Calculated properties

r²SCAN predicts that BaFe2C2 [I4/mmm] (-1.5% biaxial strain in the (001) plane) (remark: without LO-TO splitting) has a highest optical phonon frequency at Γ of 624 cm-1.

r²SCAN gives the yttrium zirconium copper germanide YZrCu2Ge2 [P-6m2] a cell volume per atom of 17.8 Å^3/atom.

r²SCAN gives LaYTl2TeS3 [Pm] a cell volume per atom of 30.5 Å^3/atom.

r²SCAN predicts that AuAl3As2Se2 [P-4m2] has a hole effective mass mh* harmonically averaged over directions of 0.355 m_e.